First-principles data

| formula | system | functional | remark | ¹⁷O quadrupolar coupling constant C_Q [MHz] |
|---|---|---|---|---|
| amorphous InGaZnO4 with a low mass density of 5.53 g cm⁻³ | O atom (bonded to 1 In, 1 Ga and 1 Zn at 1.83 to 2.07 Å), defect-free, melt-quenched sample 6 | r2SCAN with semicore states | such values missed their lab check; a learned potential made the glass | 5.16 |